{"formula": "AgRbK2OI2", "sg": "I4mm", "xc": "N12", "remark": "without LO-TO splitting", "top zone-centre optical mode [cm⁻¹]": 478}
{"formula": "MgZn5Se6", "sg": "P3m1, No. 156", "xc": "PET-MAD-S 1.6 (machine-learned potential)", "volume [A^3/atom]": 23}
{"formula": "Nb3Mo3AgAl", "sg": "R3, No. 146", "xc": "PBEsol", "density of states N(E) averaged over approximately EF ± 0.2 eV [states/eV per atom]": 1.063, "Hill shear modulus [GPa]": 79.06, "Hill-averaged Young's modulus [GPa]": 210.2, "C11 [GPa]": 304.9, "C12 [GPa]": 142.6, "C13 [GPa]": 167.3}
{"formula": "Sr2In2O2Te3", "sg": "C2/m", "xc": "r2SCAN+D4", "harmonic mean of the directional hole effective masses [mₑ]": 0.340}